When C4H20Cl6Ir2O6 (space group P-1) (+1.6% biaxial strain in the (001) plane, other dimensions held) is calculated with r²SCAN+D3(BJ) (remark: doubtful), the electron effective mass is 4.09 electron masses.

We ran GGA-PBEsol on Ag2S3Si (space group No. 14) and found that its electron effective mass is 0.23 electron masses.

We ran GGA-PBEsol on BiBr6InRb2 (space group No. 225) (remark: doubtful: the gap is so narrow that the bands may be inverted) and found that its electron effective mass is 0.06 electron masses.

We ran r²SCAN+D3(BJ) on C20H8S2 (space group No. 14) (at 6 GPa) and found that its electron effective mass is 2.30 electron masses.

When CaN2Si (space group No. 129) is calculated with GGA-PBEsol, the electron effective mass is 0.46 electron masses.

When F6H8P2Ti (space group No. 164) is calculated with rev-vdW-DF2 (remark: doubtful), the electron effective mass is 6.42 electron masses.

We ran rVV10 on C5H8Te3 (space group No. 15) and found that its electron effective mass is 0.75 electron masses.

When Cs4Ca4AsPSb2 (space group Aem2) (at 4.5 GPa) is calculated with GGA-PBEsol (remark: doubtful: two programs disagree under PBEsol), the electron effective mass is 0.42 electron masses.

We ran HSE on KSTl (space group No. 62) and found that its electron effective mass is 0.56 electron masses.

When Br2H6SSe (space group No. 160) (-1% biaxial strain in the (0001) plane) is calculated with HSE06+D3, the electron effective mass is 0.37 electron masses.

We ran HSE on As2CaLi4 (space group No. 166) and found that its electron effective mass is 0.38 electron masses.

We ran mBJ on ZnHfS3 (space group R-3) (at 6 GPa) (remark: doubtful) and found that its electron effective mass is 0.84 electron masses.

We ran rev-vdW-DF2 on ordered Ga0.875Al0.125Se0.625S0.375 (space group No. 156) (+4.5% shear strain between [1-100] and [11-20]) (remark: doubtful) and found that its electron effective mass is 0.41 electron masses.

We ran HISS on C16H16N2O4 (space group No. 2) (remark: doubtful) and found that its electron effective mass is 3.47 electron masses.

When C4H12Si (space group No. 62) (at 8 GPa) is calculated with DFT-LDA, the electron effective mass is 0.59 electron masses.

We ran GGA-PBEsol on As2BaO6 (space group No. 15) (+0.75% uniaxial strain along [001]) and found that its electron effective mass is 0.47 electron masses.

When C4H10N2O4 (space group No. 14) is calculated with r²SCAN+D3(BJ) (remark: doubtful), the electron effective mass is 3.86 electron masses.

When ordered Hf0.75Zr0.25O2 (space group No. 121) (-1% biaxial strain in the (001) plane) is calculated with r²SCAN, the electron effective mass is 0.95 electron masses.

We ran DFT-LDA on CdCl3H3S (space group No. 6) and found that its electron effective mass is 0.23 electron masses.

When Ca2F2Se (space group No. 164) is calculated with HSE, the electron effective mass is 0.54 electron masses.

When C10H6Te2 (space group P-1) (-3.6% biaxial strain in the (001) plane, other dimensions held) is calculated with HSE06+D3, the electron effective mass is 1.53 electron masses.

When F5K (space group No. 141) is calculated with GGA-PBEsol, the electron effective mass is 0.47 electron masses.

When ordered Al0.8In0.2P0.4Sb0.6 (space group No. 44) (+0.75% uniaxial strain along [001]) is calculated with r²SCAN, the electron effective mass is 0.40 electron masses.

When Li3NbS3Se (space group R3m) is calculated with GGA-PBEsol, the electron effective mass is 1.76 electron masses.

When Al3GaO4 (space group C2) (-1% biaxial strain in the (001) plane) is calculated with GGA-PBEsol (remark: doubtful), the electron effective mass is 0.85 electron masses.

We ran WC on Ca6HfS8 (space group Fm-3m) (-3% uniaxial strain along [111]) and found that its electron effective mass is 0.51 electron masses.

We ran DFT-LDA on wurtzite CdTe (+1.6% biaxial strain in the (10-10) plane) and found that its electron effective mass is 0.05 electron masses. Experiment gives unstrained CdTe (F-43m) an electron mass of 0.11 m_e (298 K).

We ran HSE06+D3 on C10H15N3S8 (space group P1) (remark: doubtful) and found that its electron effective mass is 2.89 electron masses.

When Al2CaS2Se2 (space group No. 81) is calculated with HSE, the electron effective mass is 0.27 electron masses.

We ran r²SCAN+rVV10 on O4Ru (space group No. 15) (+2% biaxial strain in the (001) plane, other dimensions held) and found that its electron effective mass is 2.32 electron masses.

When F3GaH3N (space group No. 39) (+2.25% biaxial strain in the (010) plane) is calculated with r²SCAN, the electron effective mass is 0.54 electron masses.

When AsO6SbSr (space group No. 163) is calculated with r²SCAN, the electron effective mass is 0.43 electron masses.